Simulation summary

hexagonal LiO [P63/mmc], Zr substituting for Li (site 2 of 2), 1 in 16 by WC → total spin moment per cell 3 Bohr magnetons, maximum local spin moment 0.408 Bohr magnetons
trigonal Al1 Ga7 N8 [P3m1, no. 156], Mg-for-Ga substitution (MgGa) (site 2 of 7), x_Mg = 14.3% by LDA (remark: doubtful: the moment doesn't fit the electron count, so bands are partly filled on this k-mesh) → total spin moment per cell 0.765 Bohr magnetons, maximum local spin moment 0.270 Bohr magnetons
Co3CuN [Pm-3m], neutral Cu vacancy, 35-atom cell by HSE → total spin moment per cell 38.76 Bohr magnetons, maximum local spin moment 1.913 Bohr magnetons
orthorhombic As1 Cs1 Na2 [Pmmn, no. 59], neutral As vacancy (VAs), supercell of 32 atoms by r²SCAN → total spin moment per cell 0.998 Bohr magnetons, maximum local spin moment 0.046 Bohr magnetons
tetragonal Mn1 P1 Rb1 [P4/nmm, no. 129], neutral Mn vacancy (VMn), supercell of 24 atoms by HSE (remark: doubtful: the result may owe much to the strain of another method's geometry) → total spin moment per cell 18.43 Bohr magnetons, maximum local spin moment 3.323 Bohr magnetons
rhombohedral Ba2 La1 O6 Ta1 [R-3, no. 148], Sc-for-Ba substitution (ScBa), 1 in every 8 substituted by r2SCAN+rVV10 → total spin moment per cell 1 Bohr magnetons, maximum local spin moment 0.320 Bohr magnetons
monoclinic Nb1 O8 Sc2 Ta1 [C2, no. 5], N-for-O substitution (NO) (site 4 of 4), 1 in every 32 substituted by MS-B86bl → total spin moment per cell 1 Bohr magnetons, maximum local spin moment 0.518 Bohr magnetons
rhombohedral Al4 Ga3 In1 P8 [R3m, no. 160], Pb-for-Al substitution (PbAl) (site 2 of 4), 1 in every 12 substituted by GGA-PBEsol (remark: doubtful) → total spin moment per cell 0.234 Bohr magnetons, maximum local spin moment 0.027 Bohr magnetons